When NiTe₂ (0001) on ScNi₂ (100) is calculated with r²SCAN+rVV10, the separation work is 2.47 J/m2, the minimum atom–atom distance between film and substrate is 2.43 Å and the V_CPD is 1.34 eV.
We ran r²SCAN+rVV10 on Fm-3m TaC(100) on C2/m In2Si2O7(010) (remark: this method failed a lab check: work of separation) and found that its separation work is 1.86 J/m2.
When a Ga (010)/zircon-structured YVO₄ (100) stack is calculated with r²SCAN+rVV10 (remark: this method failed a lab check: a work of adhesion's change between two substrates), the ideal work of separation (W_sep) is 0.600 J/m2, the interfacial work of adhesion (bounded above by 2γ of the metal) is 0.601 J/m2 and the contact angle θ is 123 deg.
We ran r²SCAN+rVV10 on C2/m NiPS3(001) on P63/mmc MoSe2(0001) and found that its separation work is 0.335 J/m2, its minimum atom–atom distance between film and substrate is 3.72 Å and its interface dipole potential step ΔV is -0.126 eV.
When ilmenite-type CaSnO₃ (011̄2) on 4H SiC (0001)A is calculated with r²SCAN+rVV10, the separation work is 2.96 J/m2, the minimum atom–atom distance between film and substrate is 1.66 Å and the interface dipole potential step ΔV is -0.763 eV.
When Er (101̄0) on ZnAl₂O₄ (100) is calculated with r²SCAN+rVV10 (remark: this method failed a lab check: work of separation), the separation work is 3.95 J/m2.
We ran r²SCAN+rVV10 on V₂AlC (0001) on Cu (111) and found that its separation work is 4.24 J/m2, its minimum atom–atom distance between film and substrate is 2.43 Å and its V_CPD is -0.0599 eV.
We ran r²SCAN+rVV10 on CaGe₂O₅ (010) on Ta₂O₅ (110), fit 2 and found that its separation work is 1.61 J/m2, its minimum atom–atom distance between film and substrate is 1.97 Å and its interface dipole potential step ΔV is 1.23 eV.
We ran r²SCAN+rVV10 on AgAuF₄ (112) on Ge (111) and found that its separation work is 2.23 J/m2, its minimum atom–atom distance between film and substrate is 1.78 Å and its interface dipole potential step ΔV is 1.44 eV.
When bcc W (100) on WC (101̄0) is calculated with r²SCAN+rVV10, the separation work is 5.87 J/m2, the minimum atom–atom distance between film and substrate is 2.03 Å and the V_CPD is -1.08 eV.
When Si₂N₂O (110) on Ba₄Sb₂O (101) is calculated with r²SCAN+rVV10, the separation work is 2.36 J/m2, the minimum atom–atom distance between film and substrate is 1.60 Å and the interface dipole potential step ΔV is 2.73 eV.
When P63/mmc MoTe2(0001) on P42/nmc ZrO2(101) is calculated with r²SCAN+rVV10, the separation work is 0.514 J/m2, the minimum atom–atom distance between film and substrate is 3.26 Å and the interface dipole potential step ΔV is -0.504 eV.